1. N on O's site in amorphous In-Ga oxide (In:Ga = 3:1), at an O site originally bonded to In at 2.15 Å, In at 2.16 Å, In at 2.17 Å, In at 2.21 Å: DD-PBE0 (remark: a learned potential made the glass; not checked against measurements, and a related check on crystals missed; one site in one model) ΔE for filling V_O with ½N2 (q = 0 → -1, EF = E_CBM, negative if favorable) -0.48 eV, ΔE for filling V_O with ½N2 (q = +2 → -1, EF = E_CBM, negative if favorable) -1.08 eV
2. Ga–Sc co-doped polar o-phase ZrO2 (Pca2_1) with Ga on 3.12% and Sc on 3.12% of cation sites, compensated by vacancies on 1.56% of O sites, zero stress, one Zr30GaScO63 SQS supercell, coherent switching, oxygen moving across the cation planes, Pbcm pathway: DFT (LDA) (remark: not checked against measurements) energy barrier for polarization reversal 119.4 meV per formula unit, energy of the switched state relative to the initial state, with the dopant sites unchanged 2.3 meV per formula unit, Ps = ΔP/2 along the c axis 67.9 μC/cm2
3. the reaction Ti(C2H5)CpCl2* + H* → TiCpCl2* + C2H6* on Al-terminated γ-TiAl(110): r2SCAN+rVV10//rev-vdW-DF2 (remark: this method puts whole depositions too far uphill; the energy of spin polarization is rev-vdW-DF2's; the slab's lower magnetic state isn't used) reaction energy with each species adsorbed separately -0.75 eV
4. TaN (space group P-6m2, No. 187): PBEsol on rescaled r2SCAN geometries DOS_bulk(EF) 0.0345 states/(eV atom)